Simulation summary

At the r²SCAN level, MgZrPd2Al2 in P-3m1 shows a closest Pd–Al contact distance of 2.54 Å, a closest Mg–Al contact distance of 2.90 Å and a closest Zr–Pd contact distance of 2.98 Å. At the r²SCAN+rVV10 level, ordered K2.5Na0.5OBr in Amm2 shows a closest Na–O contact distance of 2.20 Å, a closest K–O contact distance of 2.59 Å and a closest K–Br contact distance of 3.43 Å. According to r²SCAN+rVV10, LiTl2ScBr6 in P21/c has a closest Sc–Br contact distance of 2.64 Å, a closest Li–Br contact distance of 2.71 Å and a closest Tl–Br contact distance of 3.31 Å. According to r²SCAN, Co5Rh in Amm2 has a nearest-neighbour Co–Co distance of 2.42 Å and a closest Co–Rh contact distance of 2.52 Å. According to r²SCAN, ZnGa4Al5 in Pmmm has a closest Zn–Al contact distance of 2.77 Å, a nearest-neighbour Al–Al distance of 2.84 Å and a nearest-neighbour Ga–Ga distance of 2.84 Å. According to r²SCAN, LiSc2NbN4 in Fmm2 has a closest Nb–N contact distance of 1.97 Å, a closest Li–N contact distance of 2.18 Å and a closest Sc–N contact distance of 2.19 Å. According to r²SCAN, Ca2Cu3As4 in Ibam has a closest Cu–As contact distance of 2.42 Å and a closest Ca–As contact distance of 3.08 Å. According to r²SCAN, Ir2CuB in Cmcm has a closest Ir–B contact distance of 2.16 Å and a closest Cu–B contact distance of 2.45 Å. According to r²SCAN+rVV10, C14H11Br2N3O2 in P-1 has a closest H–O contact distance of 1.03 Å, a closest C–H contact distance of 1.08 Å, a closest C–N contact distance of 1.16 Å, a closest C–O contact distance of 1.34 Å, a nearest-neighbour C–C distance of 1.38 Å and a closest C–Br contact distance of 1.89 Å. According to r²SCAN+U+rVV10, AgBiMnCl6 in P-31c has a closest Mn–Cl contact distance of 2.54 Å, a closest Bi–Cl contact distance of 2.72 Å and a closest Ag–Cl contact distance of 2.74 Å. According to r²SCAN, Ba4Pd2Ag in Cm has a closest Pd–Ag contact distance of 3.03 Å, a nearest-neighbour Pd–Pd distance of 3.13 Å, a closest Ba–Pd contact distance of 3.19 Å and a closest Ba–Ag contact distance of 3.33 Å. At the r²SCAN level, WNiPd4 in C2/c shows a nearest-neighbour Pd–Pd distance of 2.64 Å, a closest W–Pd contact distance of 2.67 Å and a closest Ni–Pd contact distance of 2.68 Å. At the r²SCAN+rVV10 level, C7H14N4O3 in P-1 shows a closest H–O contact distance of 0.97 Å, a closest H–N contact distance of 1.01 Å, a closest C–H contact distance of 1.08 Å, a closest C–O contact distance of 1.25 Å and a closest C–N contact distance of 1.33 Å. According to r²SCAN, Li4AlRh3O8 in R-3m has a closest Al–O contact distance of 1.93 Å, a closest Rh–O contact distance of 2.04 Å and a closest Li–O contact distance of 2.12 Å. At the r²SCAN level, La3MgN3 in P4/mmm shows a closest Mg–N contact distance of 2.21 Å and a closest La–N contact distance of 2.58 Å. At the r²SCAN+U level, Mn2FeF8 in I-42m shows a closest Fe–F contact distance of 1.88 Å and a closest Mn–F contact distance of 1.95 Å. At the r²SCAN level, ScZnGa2 in Cmcm shows a nearest-neighbour Ga–Ga distance of 2.54 Å, a closest Zn–Ga contact distance of 2.59 Å and a closest Sc–Ga contact distance of 2.85 Å. According to r²SCAN+rVV10, Pa6CBr15 in Im-3m has a closest Pa–C contact distance of 2.52 Å and a closest Pa–Br contact distance of 2.85 Å. According to r²SCAN, Co4Ir3 in Immm has a closest Co–Ir contact distance of 2.56 Å. According to r²SCAN, Gd4O4Se3 in Amm2 has a closest Gd–O contact distance of 2.24 Å and a nearest-neighbour Se–Se distance of 2.47 Å. At the r²SCAN level, PdPt2 in I4/mmm shows a nearest-neighbour Pd–Pd distance of 2.77 Å and a nearest-neighbour Pt–Pt distance of 2.77 Å. At the r²SCAN+rVV10 level, BaEuH2I2 in P4mm shows a closest Eu–H contact distance of 2.56 Å, a closest Ba–H contact distance of 2.65 Å, a closest H–I contact distance of 3.35 Å and a closest Ba–I contact distance of 3.49 Å. According to r²SCAN, Sc7Ni3 in P63mc has a closest Sc–Ni contact distance of 2.58 Å. At the r²SCAN+U level, Tl2FeF5 in P4/mmm shows a closest Fe–F contact distance of 1.92 Å and a closest Tl–F contact distance of 2.96 Å. At the r²SCAN+rVV10 level, C30H44S4 in P-1 shows a closest C–H contact distance of 1.08 Å, a nearest-neighbour C–C distance of 1.37 Å and a closest C–S contact distance of 1.72 Å. At the r²SCAN level, SrAuZn2In in Imm2 shows a closest Au–Zn contact distance of 2.57 Å, a closest Zn–In contact distance of 2.68 Å, a nearest-neighbour Zn–Zn distance of 2.69 Å and a closest Sr–Au contact distance of 3.34 Å. According to r²SCAN+U, NiInO3 in R3c has a closest Ni–O contact distance of 1.96 Å and a closest In–O contact distance of 2.11 Å. At the r²SCAN level, Mg2CrRh9 in P4/mmm shows a closest Cr–Rh contact distance of 2.65 Å, a nearest-neighbour Rh–Rh distance of 2.65 Å and a closest Mg–Rh contact distance of 2.70 Å. At the r²SCAN level, Ca2RhGa2 in C2/m shows a closest Rh–Ga contact distance of 2.50 Å, a closest Ca–Ga contact distance of 3.03 Å and a closest Ca–Rh contact distance of 3.11 Å. At the r²SCAN level, YAl2Sn in P4/mmm shows a closest Al–Sn contact distance of 3.11 Å and a closest Y–Al contact distance of 3.11 Å. According to r²SCAN+rVV10, Ba2SrGaO in P4/mmm has a closest Sr–O contact distance of 2.49 Å, a closest Ba–O contact distance of 2.74 Å and a closest Ba–Ga contact distance of 3.70 Å. At the r²SCAN+rVV10 level, Tl3ScPu2Te6 in C2/m shows a closest Sc–Te contact distance of 2.96 Å, a closest Pu–Te contact distance of 3.12 Å and a closest Tl–Te contact distance of 3.40 Å.